Computed values

Formula; Case; Theory; Remark; Projectile kinetic energy at 0.5 fs [eV]; Projectile kinetic energy at 4.3 fs [eV]; Projectile kinetic energy at 8 fs [eV]; Projectile kinetic energy at 11.8 fs [eV]; Projectile kinetic energy at 13.8 fs [eV]; Projectile kinetic energy at 17 fs [eV]
pristine W(110); one impact of a neutral 25 eV F atom, normal incidence, impact parameters 0.87 Å to top-layer W and 0.84 Å to W at depth 2.1 Å, slab at 0 K, depth measured from the topmost host atom, positive inward; r2SCAN molecular dynamics; one trajectory, not a mean; 26.97; 28.29; 29.22; 20.71; 11.58; 18.30